First-principles data

formula; space group; system; functional; result
Ga; Cmce; -; DFT-LDA; density of states within about 0.2 eV of the Fermi level 0.204 states/eV per atom
IrCoSi4; R-3m; (11-20) surface, 7.7 Å film; DFT (PBE); density of states within about 0.2 eV of the Fermi level 0.500 states/eV per atom
NiRuGe2; P4/mmm; (110)-oriented surface, 8.5 Å film; DFT (PBE); density of states within about 0.2 eV of the Fermi level 0.651 states/eV per atom
TaTiS2; Imm2; -; DFT (PBEsol); "density of states within about 0.2 eV of the Fermi level 0.563 states/eV per atom; mean Fermi velocity 4.153 10⁵ m/s"
BaPtGe; P213; (001) surface, 10.3 Å film; DFT (PBE); density of states within about 0.2 eV of the Fermi level 0.575 states/eV per atom
NiPdGe2; Pmn2_1; (100)-oriented surface, 7.0 Å film; r2SCAN meta-GGA; density of states within about 0.2 eV of the Fermi level 0.447 states/eV per atom
Ti3Hf; -; thin (0001)-oriented layer, about 9 Å thick; r2SCAN meta-GGA; density of states within about 0.2 eV of the Fermi level 1.435 states/eV per atom
Fe2As; P4/nmm; (001) surface, 17.3 Å film; DFT (PBEsol); "density of states within about 0.2 eV of the Fermi level 0.901 states/eV per atom; spin polarisation near the Fermi level -59.21 %; largest spin moment on one atom 2.486 μB"
GaHf; P-6m2; (11-20)-oriented surface, 9.4 Å film; DFT (PBE); density of states within about 0.2 eV of the Fermi level 0.863 states/eV per atom
WMoN2; P3m1; (11-20) surface, 4.2 Å film; r2SCAN meta-GGA; density of states within about 0.2 eV of the Fermi level 0.418 states/eV per atom
CoFeP; Pnma; (001)-oriented surface, 6.5 Å film; DFT (PBEsol); "density of states within about 0.2 eV of the Fermi level 0.832 states/eV per atom; spin polarisation near the Fermi level -42.70 %; largest spin moment on one atom 2.025 μB"
AgHf2; I4/mmm; (100)-oriented surface, 4.8 Å film; DFT (PBEsol); density of states within about 0.2 eV of the Fermi level 1.292 states/eV per atom